clean (111) surface of germanium in its 2×2 adatom reconstruction, reaction Si3H8(g) → SiH(SiH3)2* + H* (dissociative adsorption; SiH(SiH3)2 goes to the Ge rest atom and H to the Ge adatom) at an adatom and the nearest rest atom (bare Ge and bare Ge), surface cell area 1.66 nm² | r²SCAN+rVV10 | zero-point correction to E_a from the adsorbed state: -0.06 eV | ZPE correction to the transition state energy, referenced to the separated reactants: -0.06 eV | zero-point correction to E_ads before reaction: 0.00 eV | ZPE contribution to the overall reaction energy, from the separated reactants to the product: -0.03 eV
fluorine interstitial near the heterointerface of an amorphous Al2O3 film on amorphous InGaZn4O7, 0.9 Å into the amorphous Al2O3 from interface 1, bonded to 1 Al + 1 Ga + 1 Zn at charge -1 | HSE (remark: one site in one model; shallow levels aren't counted) | stable charge state across the a-InGaZn4O7 band gap: -1 e
α-In2Se3-type Al2S2Se QL, atomic order S-Al-Se-Al-S (bottom first), polarization flipped uniformly, lattice held fixed, start state fourfold metal lower and sixfold metal upper, s = path length covering all atoms | r²SCAN+rVV10 (remark: not checked against measurements) | electrostatic potential difference at s = 2.02 Å (top vacuum minus bottom vacuum): -0.47 V | electrostatic potential difference at s = 2.32 Å (top vacuum minus bottom vacuum): 0.00 V
single W adatom on Cu(100) with Ga in a quarter of its top layer | r²SCAN+rVV10 (remark: this method missed its lab check on metal adatoms; the adatom is metastable, as it's lower once it enters or rearranges the surface; functionals disagree on its spin; the added element's arrangement is assumed) | E_b of the adatom relative to the free atom (negative = bound): -3.460 eV
SiO2(101) (α-cristobalite, 4.9 single silanols/nm²), band of the Si-O stretch of OH bonded to Si (mixed with the bend of OH bonded to Si; motion of the slab's own bonds; the lower in wavenumber of 2 such; 3 modes per cell) at the reacting site after the step O-MoOCl3* + H → O-MoOCl2* + HCl (earlier: MoOCl4 binds at O-H and loses Cl as HCl), 1.6 nm² supercell | rev-vdW-DF2 (remark: not checked against measurements; the product may have lower forms) | infrared band strength per cell for out-of-plane polarisation: 14 km/mol
SiC (P63mc), interstitial H at the quadruple Shockley stacking fault (4,4) on (0001), 4H polytype, Zhdanov numbers counted towards the Si face, charge +1 | HSE06 on r²SCAN geometries (VASP) (remark: not checked against measurements; a relaxation didn't converge; uncertain by about 0.01 eV from the potential step across the fault) | segregation energy E_fault − E_far for the lowest site near the polar fault's middle, with E_far taken on the side where the guest's energy is lower: 0.074 eV
c-Si, H interstitial defect adjacent to Se on a lattice site, charge 0, spin 1/2, about C3v symmetry, nucleus: Si with 4 Si at 2.35 to 2.36 Å, 5.84 Å from the atom with the most spin, mean of 3 alike | HSE (remark: the cell is far too small for this state; the isotropic part lacks core polarization) | ²⁹Si A-tensor principal component of least magnitude: -18.6 MHz | ²⁹Si A-tensor principal component of second-largest magnitude: -18.7 MHz | largest-magnitude principal component of A(²⁹Si): -19.6 MHz
the gas-phase ligand exchange Sn(CH3)4 + Si2H6 → SnH(CH3)3 + CH3SiH2SiH3 | CCSD(T)//ωB97X-D3(BJ) (remark: not checked against measurements) | 298 K reaction enthalpy: -8.3 kJ/mol
polar orthorhombic Hf0.75Zr0.25O2 with Ti substituting for 3.12% of the cations, fully relaxed, one Hf23Zr8TiO64 special quasirandom structure (SQS), single-domain, x_1 along the long axis and x_3 along P, with P referenced to fluorite | r²SCAN (remark: not checked against measurements) | piezoelectric coefficient e33: -1.52 C/m² | piezoelectric coefficient e31: -2.37 C/m² | piezoelectric coefficient e32: -1.81 C/m² | piezoelectric coefficient e15: -0.42 C/m² | piezoelectric coefficient e24: 0.64 C/m²
a 6-layer stack of WS2 in AbA BcB AbA CaC AbA BcB stacking, sites lettered from the bottom, anions in capitals | HSE06-D3(BJ) on r²SCAN+rVV10 geometries (remark: not checked against measurements) | electrostatic potential difference (vacuum above minus vacuum below): -46.8 mV | out-of-plane 2D polarization (positive upward): -0.414 pC/m
baddeleyite (ZrO2), Ta dopant on a Zr site adjacent to a Sc dopant on a Zr site, charge -1, spin 1/2, about C1 symmetry, nucleus: Sc with 7 O at 2.07 to 2.36 Å, part of the defect, 3.27 Å from the atom with the most spin | PBEsol on HSE06 geometries | local spin population from Voronoi analysis: 0.004 electrons
anatase TiO2(001) hydroxylated to 4.7 terminal OH groups/nm², surface Ti atom (bonded to 5 O, and to N of the adsorbate; 1.6 Å below the adsorbate-free surface's top heavy atom) beside intact adsorbed 1,2,4-triazole, adsorption density 0.78 nm⁻² | r²SCAN ΔSCF on r²SCAN+rVV10 geometries (remark: the real surface's full reconstruction is left out; its calibration, in a metal, may not carry over; less sure for a transition metal in a compound) | Ti 2p3/2 BE (vs. E_vac of the adsorbate-free surface, one-point calibration to experiment): 463.53 eV
the reaction HCOOH* → CHOH* + O* on Ru(0001) precovered with 1.9 chd per nm², 1.59 nm² cell, chd: 1,3-cyclohexadiene | r²SCAN+rVV10//rev-vdW-DF2 (remark: not checked against measurements; an adsorbed state may be short-lived) | ΔE_rxn (species adsorbed separately): -0.90 eV
HfB2 (P6/mmm, #191), interstitial Re (Re_i) diffusion | r²SCAN (remark: not checked against measurements) | in-plane migration barrier, (001) plane: 3.00 eV | migration barrier in all three dimensions: 3.20 eV | ΔE (true interstitial − most stable form, on a host atom's site): 2.06 eV | diffusion barrier between interstitial sites, excluding paths that rest on a host atom's site: 1.01 eV
Sc (P63/mmc), (10-11) surface, 17.6 Å slab, relaxed in the 1×1 cell, cut between atomic planes 2.10 Å apart | r²SCAN (remark: a lower, probably false magnetic state was set aside) | WF: 3.41 eV [experiment: Sc (hcp, P63/mmc): work function 3.5 eV]
α-Ga2O3:In (R-3c) with In_Ga on 6.25% of Ga sites, 2.6×10²¹ cm⁻³, neutral dopants in a periodic supercell, undoped r2SCAN lattice parameters, without SOC | HSE06 on r²SCAN geometries (remark: not checked against measurements) | VBM shift upon doping, with host-core alignment: -0.014 eV | spectral weight P_Km(k) of the valence band edge state: 97 % | In-projected weight of the valence-band edge: 2.2 % | host-core-aligned shift of the conduction band minimum (CBM) with doping: 0.007 eV | Bloch spectral weight of the CB edge: 99 % | In contribution to the conduction band minimum: 5.1 %
Al(CH3CH(CH2)CH3)* dissociating to Al* + CH3CH(CH2)CH3* on RuAl(110) terminated by both Al and Ru | harmonic transition-state theory on RPBE//rev-vdW-DF2 | log10 k_fwd (s⁻¹) at 200 °C: -0.5 | log10 k_fwd (s⁻¹) at 300 °C: 1.7 | log10 k_fwd (s⁻¹) at 400 °C: 3.3 | log10 k_b (s⁻¹ per site, unit coverages) at 300 °C: 8.4
bixbyite Y2O3, N dopant on an O site adjacent to a Ca dopant on an Y site, lowest-energy structure taken separately for each charge | HSE (remark: not checked against measurements) | relaxation volume ΔV_rel of the -1 charge state, Fermi energy at the valence band edge: 6.5 Å³ | relaxation volume for q = -1, E_F at the CBM: 1.9 Å³
surface reaction Ni(CO)2_ads → Ni(CO)_ads + CO_ads on NiAl(100), Al termination | harmonic transition-state theory on RPBE//rev-vdW-DF2 | log10 k_fwd (s⁻¹) at 200 °C: 5.2 | log10 k_fwd (s⁻¹) at 300 °C: 6.6 | log10 k_fwd (s⁻¹) at 400 °C: 7.5 | log10 k_b (s⁻¹ per site, unit coverages) at 300 °C: 8.3
scission of Si3H8* into SiH3SiH2* and SiH3* on Si-terminated WSi2 (112) in its tetragonal form, precovered with 8.0 Cl atoms per nm², 1.24 nm² surface supercell | r²SCAN+rVV10//rev-vdW-DF2 (remark: the same calculation in rev-vdW-DF2 missed its lab check on clean surfaces' barriers; the surface itself rearranges; the layer rearranges into a lower form than its reference; the layer has a lower arrangement that the search missed; counts from the reactant's rearranged layer; the top may be too high, as its layer is in a higher form than the reactant's; may include a further rebuilding of the surface) | intrinsic activation energy of the surface step, from the adsorbed reactant: 2.11 eV
monoclinic HfO2 (P21/c), C on O's site next to Ta on Hf's site, in its lowest form at each charge | DD-r²SCAN (remark: not checked against measurements) | relaxation volume ΔV_rel of the -1 charge state, Fermi energy at the valence band edge: 3.6 Å³ | relaxation volume for q = -1, E_F at the CBM: 2.4 Å³ | formation energy shift per percent of tensile biaxial (001) strain, q = -1, at E_F = E_V: -17 meV/% | formation energy strain slope, uniaxial tension ∥ [100], q = -1, E_F − E_VBM = 0: -60 meV/%
ordered Hf0.5Zr0.5O2 (Pc, #7), F dopant on an O site adjacent to an Al dopant on a Zr site, polar orthorhombic phase, Hf and Zr in alternate (001) planes, charge -1, spin 1/2, on the O site with 1 Hf and 2 Zr at a mean 2.11 Å, about C1 symmetry, nucleus: Zr with 6 O at 2.08 to 2.44 Å and 1 F at 2.47 Å, with the most spin | DD-PBE0 on HSE06 geometries | local spin population from Voronoi analysis: 0.443 electrons
H_i in a-In-Sn-Zn-O (In:Sn:Zn = 1:1:1), independent structural model 3 with 150 atoms | HSE06 (relaxed in HSE06) + transition-state theory with r²SCAN prefactors (remark: a learned potential made the glass; the activation energy is too high, to judge by measurements on In-Ga-Zn oxides) | log10 D_eff [cm²/s] (T = 300 °C, E_F = CBM, trapping at q = -1): -12.1
the aqueous equilibrium [Ga(H2O)6]³⁺ + C4H13N3 ⇌ [Ga(C4H13N3)(H2O)3]³⁺ + 3 H2O, ligand, in any protonation state: diethylenetriamine | r²SCAN-D4/SMD//B3LYP-D4 with no outer waters (remark: the same calculation in ωB97M-V/SMD missed its lab check; the method's mean absolute error on like measurements is 10.1 log units) | binding constant expressed as log10 K at 25 °C: 26.9